DFT results

With PBEsol, we obtain for the (100) surface of Ga5N2P3 (space group Imm2) (3.6 Å film) a calculated band-gap energy of 2.11 eV. With HSE06, we obtain for a neutral V_Al center in NiCu2Al (space group Cm) (36-atom cell, chemical potentials of the pure elements) (remark: doubtful: it includes the strain energy of another functional's geometry) an E_form of 1.17 eV.